Calculated properties

Calculations on an unsupported (11-20) slab of corundum-type α-Al2O3 (space group R-3c) containing 6 cation layers (hkl in the 4.8 × 4.8 × 13.0 Å cell setting, 2 HF/36 Å² adsorbed on each face) with r²SCAN+rVV10 (remark: not checked against measurements) yield a mean cation–O bond length for 4-coordinate O at the surface of 1.92 Å, a mean QTAIM charge of surface O with 4 nearest-neighbour cations of -1.67 e, an avg. M–OH bond length (surface OH, bound to 2 cations) of 1.82 Å, an average net charge from Bader analysis of surface OH attached to 2 metal centers of -0.83 e, an avg. M–OH bond length (surface OH, bound to 3 cations) of 1.97 Å and an average net charge from Bader analysis of surface OH attached to 3 metal centers of -0.84 e.
Calculations on the reaction Al(N(CH3)2)F* → AlF* + N(CH3)2* on Al-terminated Al3Ti(110) with RPBE//rev-vdW-DF2 yield an activation energy from the adsorbed reactant of 0.90 eV.
With optB88-vdW//rev-vdW-DF2, we obtain for COOH on Cp-precovered Mo(110) (2.3 Cp/nm²) (surface cell area 1.75 nm²) (remark: the same calculation in rev-vdW-DF2 missed its lab check on clean surfaces) a formation energy E_f with respect to gaseous H2O, CH4 and H2 of 0.37 eV.
With HSE06//r²SCAN+rVV10, we obtain for a rearranged, otherwise clean β-Ga2O3(010) slab with HF adsorbed at an areal density of 2.9 nm⁻² (1.37 nm² surface cell) (remark: a rebuilt layer, which a real surface needn't reach) a highest occupied state of the slab's upper half relative to the vacuum level of -7.92 eV and a LUMO level of the upper half of the slab relative to vacuum of -3.74 eV.
With rev-vdW-DF2, we obtain for Ti(HBr)(NH2) adsorbed on the N/Ti termination of TiN(100) (remark: some starts fell apart, so it may be short-lived) a net Bader charge of the adsorbate of 0.05 e, a Δφ on adsorption at 1.07 nm² per adsorbate of 0.34 eV and an upper end of the adsorbate's harmonic vibrational spectrum of 3436 cm^-1.
Calculations on tetragonal (P42/nmc) ZrO2 with Al on 6.25% of the cation sites and compensating vacancies on 1.56% of the O sites (clamped to the polar phase's (111) plane at +2% biaxial strain, in its own lowest orientation, one quasi-random Zr30Al2O63 cell) with r²SCAN+rVV10 (remark: the tetragonal cell is distorted, and is tetragonal only on average) yield an effective coordination number (ECN) of Al of 4.3, an average bond length lav of Al of 1.850 Å, an effective coordination number (ECN) of Zr of 6.3, an average bond length lav of Zr of 2.137 Å, an effective coordination number (ECN) of O of 3.1 and an average bond length lav of O of 2.111 Å.
With ωB97M-V//ωB97X-D3(BJ), we obtain for the gas-phase dissociation SiCl3(NH2)⁻ → SiCl2(NH2)⁻ + Cl (remark: not checked against measurements) a reaction energy for dissociation at 0 K of 2.79 eV.
Calculations on an O atom (bonded to 2 In and 2 Zn; to 1 In and 2 Zn without the defect; 2.97 Å from the defect) at an O vacancy (charge 0; the missing O was bonded to 1 In, 1 Ga and 2 Zn; nearest metals Ga at 1.7 Å, Zn at 1.8 Å, Zn at 1.9 Å, In at 2.6 Å and Ga at 3.3 Å) in amorphous oxide with a metal composition of In:Ga:Zn = 3:1:2 with DFT (r2SCAN) (remark: such values missed their lab check; a learned potential made the glass; the sign means little, as η is near 1) yield a ¹⁷O quadrupole coupling C_Q (eQV_zz/h) of 3.87 MHz and an EFG asymmetry parameter η of 0.93.